Calculated properties

HSE06 on r²SCAN geometries run on amorphous In-Ga-Zn-O (In:Ga:Zn = 3:1:1), O atom (bonded to 3 In; 3.27 Å from the defect) at an O vacancy holding one H (charge +1; as H on metal; the missing O was bonded to 2 In and 2 Zn; nearest metals Zn at 2.0 Å, In at 2.1 Å, In at 2.4 Å, Zn at 2.6 Å and Zn at 3.1 Å) (remark: such values missed their lab check; a learned potential made the glass) finished: ¹⁷O quadrupole coupling C_Q (eQV_zz/h) = 6.46 MHz
LAK on r²SCAN geometries run on amorphous In-Ga-Zn-O (In:Ga:Zn = 1:3:2), O atom (bonded to 1 In, 1 Ga and 1 Zn; 3.29 Å from the defect) at an O vacancy holding one H (charge -1; as H on metal; the missing O was bonded to 2 In and 1 Ga; nearest metals In at 1.4 Å, In at 1.8 Å, Ga at 2.3 Å, Zn at 3.4 Å and Zn at 3.4 Å) (remark: such values missed their lab check; a learned potential made the glass; metals trap two of the electrons, and in HSE06 such forms are almost never as stable as charge +1) finished: ¹⁷O quadrupole coupling C_Q (eQV_zz/h) = 4.11 MHz
HSE06 on r²SCAN geometries run on non-crystalline InGaZnO4, O atom (bonded to 2 In and 2 Ga; 3.04 Å from the defect) at an O vacancy holding one H (charge +1; as H on metal; the missing O was bonded to 2 In, 1 Ga and 1 Zn; nearest metals Ga at 2.0 Å, In at 2.3 Å, Zn at 2.3 Å, In at 2.4 Å and Zn at 3.3 Å) (remark: such values missed their lab check; a learned potential made the glass) finished: ¹⁷O quadrupole coupling C_Q (eQV_zz/h) = -2.71 MHz
LAK on r²SCAN geometries run on non-crystalline Ga-Zn oxide of metal composition Ga:Zn = 1:1, O atom (bonded to 1 Ga and 3 Zn at 1.87 to 2.33 Å), no defects, quench #2 (remark: such values missed their lab check; a learned potential made the glass; the sign means little, as η is near 1) finished: ¹⁷O quadrupole coupling C_Q (eQV_zz/h) = 3.37 MHz
HSE06 on r²SCAN geometries run on amorphous In-Ga-Zn-O (In:Ga:Zn = 4:1:1), O atom (bonded to 2 In, 1 Ga and 1 Zn; 2.87 Å from the defect) at an O vacancy (charge 0; the missing O was bonded to 1 In and 2 Ga; nearest metals Ga at 1.4 Å, In at 1.9 Å, Ga at 2.0 Å, In at 3.5 Å and In at 3.6 Å) (remark: such values missed their lab check; a learned potential made the glass; the sign means little, as η is near 1) finished: ¹⁷O quadrupole coupling C_Q (eQV_zz/h) = 3.16 MHz
DFT (r2SCAN) run on amorphous In-Ga-Zn-O (In:Ga:Zn = 5:1:3), O atom (bonded to 4 In at 2.11 to 2.27 Å), no defects, quench #2 (remark: such values missed their lab check; a learned potential made the glass) finished: ¹⁷O quadrupole coupling C_Q (eQV_zz/h) = 0.85 MHz, EFG asymmetry parameter η = 0.74
LAK on r²SCAN geometries run on amorphous In-Ga-Zn-O (In:Ga:Zn = 2:1:1), O atom (bonded to 3 In; 3.10 Å from the defect) at an O vacancy (charge +2; the missing O was bonded to 2 In and 1 Zn; nearest metals In at 2.5 Å, In at 2.5 Å, Zn at 2.6 Å, Ga at 2.7 Å and Ga at 3.4 Å) (remark: such values missed their lab check; a learned potential made the glass) finished: ¹⁷O quadrupole coupling C_Q (eQV_zz/h) = 4.34 MHz
HSE06 on r²SCAN geometries run on amorphous In-Ga-Zn-O (In:Ga:Zn = 2:2:1), O atom (bonded to 1 In, 1 Ga and 2 Zn; 3.31 Å from the defect) at interstitial H (charge -1; as H on metal; nearest metals Zn at 1.6 Å, In at 1.9 Å, In at 3.0 Å, Zn at 3.3 Å and Zn at 3.3 Å) (remark: such values missed their lab check; a learned potential made the glass; usually not the lowest form at this charge; includes a lasting rearrangement of the glass) finished: ¹⁷O quadrupole coupling C_Q (eQV_zz/h) = 2.55 MHz
DFT (r2SCAN) run on amorphous In-Ga-Zn-O (In:Ga:Zn = 4:2:3), O atom (of a hydroxyl; neighbours Ga at 2.11 Å (which has 6 O), In at 2.18 Å (6 O), In at 2.51 Å (6 O); H at 1.008 Å; 1.01 Å from the defect) at interstitial H (charge +1; as a hydroxyl; nearest metals Ga at 2.5 Å, In at 2.5 Å, In at 2.6 Å, Ga at 2.7 Å and In at 2.8 Å) (remark: such values missed their lab check; a learned potential made the glass) finished: ¹⁷O quadrupole coupling C_Q (eQV_zz/h) = -3.37 MHz, EFG asymmetry parameter η = 0.78
r²SCAN with semicore states run on amorphous In-Ga-Zn-O (In:Ga:Zn = 3:1:2), O atom (bonded to 3 In and 1 Zn at 1.93 to 2.15 Å), no defects, quench #7 (remark: such values missed their lab check; a learned potential made the glass; the sign means little, as η is near 1) finished: ¹⁷O quadrupole coupling C_Q (eQV_zz/h) = 0.37 MHz
HSE06 on r²SCAN geometries run on amorphous In-Zn oxide (In:Zn = 1:3), O atom (bonded to 2 In and 2 Zn; 3.28 Å from the defect) at an O vacancy (charge 0; the missing O was bonded to 1 In and 3 Zn; nearest metals Zn at 1.6 Å, Zn at 1.8 Å, In at 1.9 Å, Zn at 3.1 Å and Zn at 3.2 Å) (remark: such values missed their lab check; a learned potential made the glass; it may ionize in a larger cell) finished: ¹⁷O quadrupole coupling C_Q (eQV_zz/h) = 2.92 MHz
HSE06 on r²SCAN geometries run on amorphous In-Ga-Zn oxide (In:Ga:Zn = 2:1:2), O atom (bonded to 2 In and 1 Zn; 3.34 Å from the defect) at interstitial H (charge +1; as a hydroxyl; nearest metals In at 2.6 Å, Zn at 2.7 Å, In at 2.7 Å, In at 2.7 Å and In at 2.8 Å) (remark: such values missed their lab check; a learned potential made the glass) finished: ¹⁷O quadrupole coupling C_Q (eQV_zz/h) = 4.56 MHz
DFT (r2SCAN) run on amorphous In-Ga-Zn-O (In:Ga:Zn = 1:2:1), O atom (bonded to 1 In, 1 Ga and 2 Zn at 1.85 to 2.18 Å), no defects, quench #4 (remark: such values missed their lab check; a learned potential made the glass) finished: ¹⁷O quadrupole coupling C_Q (eQV_zz/h) = -1.84 MHz, EFG asymmetry parameter η = 0.16
DFT (r2SCAN) run on non-crystalline Ga2O3, O atom (bonded to 3 Ga; 3.52 Å from the defect) at an O vacancy (charge +2; the missing O was bonded to 3 Ga; nearest metals Ga at 1.8 Å, Ga at 2.2 Å, Ga at 2.4 Å, Ga at 2.4 Å and Ga at 3.2 Å) (remark: such values missed their lab check; a learned potential made the glass; includes a lasting rearrangement of the glass) finished: ¹⁷O quadrupole coupling C_Q (eQV_zz/h) = 5.75 MHz, EFG asymmetry parameter η = 0.80
HSE06 on r²SCAN geometries run on non-crystalline In-Zn oxide of metal composition In:Zn = 5:1, O atom (bonded to 3 In and 1 Zn; 3.17 Å from the defect) at an O vacancy holding one H (charge +1; as H on metal; the missing O was bonded to 3 In; nearest metals In at 2.1 Å, In at 2.3 Å, In at 2.5 Å, In at 3.1 Å and In at 3.2 Å) (remark: such values missed their lab check; a learned potential made the glass) finished: ¹⁷O quadrupole coupling C_Q (eQV_zz/h) = 1.35 MHz
LAK on r²SCAN geometries run on amorphous In-Ga-Zn-O (In:Ga:Zn = 1:1:2), O atom (bonded to 1 In, 1 Ga and 1 Zn; 3.05 Å from the defect) at interstitial H (charge -1; as a hydroxyl; nearest metals In at 2.5 Å, In at 2.6 Å, Zn at 2.6 Å, Zn at 2.8 Å and In at 2.9 Å) (remark: such values missed their lab check; a learned potential made the glass; metals trap two of the electrons, and in HSE06 such forms are almost never as stable as charge +1) finished: ¹⁷O quadrupole coupling C_Q (eQV_zz/h) = 3.98 MHz
LAK on r²SCAN geometries run on amorphous In-Ga-Zn-O (In:Ga:Zn = 5:1:6), O atom (bonded to 4 In at 2.14 to 2.30 Å), no defects, quench #3 (remark: such values missed their lab check; a learned potential made the glass) finished: ¹⁷O quadrupole coupling C_Q (eQV_zz/h) = 2.78 MHz
HSE06 on r²SCAN geometries run on non-crystalline In-Ga oxide of metal composition In:Ga = 3:1, O atom (bonded to 4 In; 2.32 Å from the defect) at an O vacancy holding two H (charge 0; as two H on metals; the missing O was bonded to 3 In; nearest metals In at 1.9 Å, In at 2.1 Å, In at 2.1 Å, In at 3.7 Å and In at 3.7 Å) (remark: such values missed their lab check; a learned potential made the glass) finished: ¹⁷O quadrupole coupling C_Q (eQV_zz/h) = -2.02 MHz
DFT (r2SCAN) run on non-crystalline In-Zn oxide of metal composition In:Zn = 1:2, O atom (bonded to 2 In and 2 Zn; to 2 In and 1 Zn without the defect; 2.53 Å from the defect) at interstitial H (charge -1; as a hydroxyl; nearest metals Zn at 2.5 Å, Zn at 2.5 Å, Zn at 2.6 Å, Zn at 2.6 Å and In at 2.7 Å) (remark: such values missed their lab check; a learned potential made the glass; it may ionize in a larger cell; metals trap two of the electrons, and in HSE06 such forms are almost never as stable as charge +1) finished: ¹⁷O quadrupole coupling C_Q (eQV_zz/h) = 2.85 MHz, EFG asymmetry parameter η = 0.42
HSE06 on r²SCAN geometries run on amorphous In-Ga-Zn-O (In:Ga:Zn = 1:4:1), O atom (bonded to 1 In and 2 Ga; 3.91 Å from the defect) at interstitial H (charge -1; as a hydroxyl; nearest metals Ga at 2.4 Å, Zn at 2.6 Å, In at 2.8 Å, In at 2.9 Å and Ga at 3.2 Å) (remark: such values missed their lab check; a learned potential made the glass; metals trap two of the electrons, and in HSE06 such forms are almost never as stable as charge +1; the sign means little, as η is near 1) finished: ¹⁷O quadrupole coupling C_Q (eQV_zz/h) = 3.87 MHz
LAK on r²SCAN geometries run on non-crystalline In-Zn oxide of metal composition In:Zn = 1:1, O atom (bonded to 2 In and 2 Zn; 3.74 Å from the defect) at an O vacancy (charge +2; the missing O was bonded to 3 In; nearest metals In at 1.9 Å, In at 2.1 Å, In at 2.6 Å, Zn at 2.9 Å and Zn at 3.3 Å) (remark: such values missed their lab check; a learned potential made the glass) finished: ¹⁷O quadrupole coupling C_Q (eQV_zz/h) = -1.51 MHz